Simulation summary

Ca3MgC6 (space group Pm)
functional: HSE06 hybrid DFT
theoretical band gap: 1.9 eV

MgNi2Si2 (space group I4/mmm)
functional: DFT-LDA
theoretical band gap: 0.0 eV

iron disilicide(110) (space group P4/mmm), 9.5 Å thick film
functional: HISS
theoretical band gap: 0.0 eV
experimental value: bulk FeSi2 (Cmce): band gap 0.88 eV (thermal gap extrapolated to 0 K, intrinsic range, resistivity vs temperature)

KLi2AcBi2(11-20) (space group P-3m1), 9.8 Å thick film
functional: HSEsol
theoretical band gap: 1.1 eV

Ga4BP5(11-20) (space group R3m), 7.4 Å thick film
functional: HSE06 hybrid DFT
theoretical band gap: 1.7 eV

Pd5NiGeSi2(010) (space group Amm2), 22.5 Å thick film
functional: HSE06 hybrid DFT
theoretical band gap: 0.0 eV

BeHgZn2S4(11-20) (space group R3m), 7.5 Å thick film
functional: vdW-DF2
theoretical band gap: 1.8 eV

ordered Mg0.5Zn0.5O(100) (space group Pmma), 19.1 Å thick film
functional: HSE06 hybrid DFT
theoretical band gap: 4.0 eV
experimental value: Mg0.5Zn0.5O (alloy): band gap 4.5 eV (film, metastable solid solution)

CuAsSe2, (100) film, about 8 Å thick (on the ordered crystal's own axes), with P for the outermost As
functional: MS0
theoretical band gap: 0.5 eV

Sc8RuCu2(110) (space group C2/m), 8.9 Å thick film
functional: rev-vdW-DF2
theoretical band gap: 0.0 eV

Ba4Sr3Ca2(110) (space group C2/m), 12.5 Å thick film
functional: HISS+SOC
theoretical band gap: 0.0 eV

CaBi2O4 (space group R-3m)
functional: sX-LDA
theoretical band gap: 2.8 eV

Sn3Sb2As(100) (space group I4/mmm), 8.5 Å thick film
functional: HSE12
theoretical band gap: 0.0 eV

Zr2Hf2S6TeSe (space group Cm)
functional: rev-vdW-DF2
theoretical band gap: 0.0 eV

Zr4CrZn3(110) (space group P4/mmm), 9.3 Å thick film
functional: HISS
theoretical band gap: 0.0 eV

L12 Pt3In(311), 7.2 Å thick film
functional: SG4
theoretical band gap: 0.0 eV
experimental value: bulk Pt3In (Cu3Au type, Pm-3m): band gap 0 eV (a metal, no gap)